Simulation summary

| crystal | symmetry | system | functional | result | expt. |
|---|---|---|---|---|---|
| diamond cubic Si | - | (001) slab, 9.6 Å thick hydrogen-passivated film | optB88-vdW | ionization potential (IP) 5.31 eV | - |
| YAuSn | - | (10$\bar{1}$0) slab, approximately 8 Å thick, with Ge on the outermost Sn sites | HSE | calculated band gap 0.00 eV | - |
| InGa$_{2}$N$_{3}$ | Cmc2$_{1}$ | (100) slab, slab thickness = 5.0 Å | GGA-PBEsol | surface energy γ 1.80 J m-2 | - |
| WRuO$_{4}$ | P$\bar{4}$2$_{1}$m | fluorine atom occupying an oxygen lattice site (F$_{\mathrm{O}}$) (next to 2 Ru and 1 W), on 1 of 16 sublattice sites | r²SCAN | substitutional energy 0.31 eV | - |
| SiSSe | Pc | - | DFT-LDA | E$_{form}$ -0.55 eV atom⁻¹ | - |
| Rb2PtI6 | Fm-3m | Se substituting for I, 1 in 24 | GGA-PBEsol | a-axis lattice constant 11.10 Å; mean nearest-neighbor distance d$_{NN}$ of the dopant site 2.441 Å; change in cell volume per atom -1.320 % | - |
| cubic ZnSe | - | (110) slab, slab thickness = 6.0 Å | SevenNet-l3i5 (machine-learned potential) | surface energy γ 0.39 J m-2 | surface energy = 0.6 J/m² ((110) face, fracture energy, fracture experiments) |
| SmTe | P6$_{3}$/mmc | (10$\bar{1}$0) slab, slab thickness = 7.6 Å | MACE-MPA-0 (machine-learned potential) | surface energy γ 0.50 J m-2 | - |
| HfO$_{2}$ | P4$_{2}$/nmc | (100) slab, slab thickness = 19.5 Å | DFT-LDA | surface energy γ 1.61 J m-2 | - |
| α-GeTe | R3m | (11-20) surface, 10.4 Å film | BLYP | ionization potential (IP) 4.48 eV | - |
| VCo3N | Pm-3m | - | GGA-PBEsol | a-axis lattice constant 3.700 Å; crystal density 7.927 g/cm^3; average nearest-neighbor distance ⟨d$_{NN}$⟩ 2.003 Å; mean interatomic distance between vanadium and its 12 nearest neighbouring atoms 2.616 Å | - |
| 1T-PdTe$_{2}$ | - | - | GGA-PBE | near-Fermi-level density of states (DOS, window half-width ≈ 0.2 eV) 0.501 states/eV per atom | - |
| Sn$_{2}$CGe | Pmn2$_{1}$ | (100) slab, slab thickness = 3.9 Å | GGA-PBEsol | surface energy γ 0.74 J m-2 | - |
| HfZr$_{3}$O$_{8}$ | P$\bar{4}$2m | neutral oxygen-site vacancy (V$_{\mathrm{O}}$) (next to 1 Hf and 1 Zr), 24-atom host supercell | AM05 | calculated widest gap in the density of states around E$_{F}$ 2.800 eV; calculated energy gap between occupied and unoccupied states 1.085 eV | - |
| BaSeO$_{4}$ | Pnma | (100) slab, slab thickness = 13.7 Å | LAK | ionization potential (IP) 6.11 eV | - |
| Sn$_{4}$PbS$_{3}$Te$_{2}$ | R3m | (11$\bar{2}$0) slab, slab thickness = 8.6 Å | GGA-PBE | electron affinity (EA) 3.58 eV | - |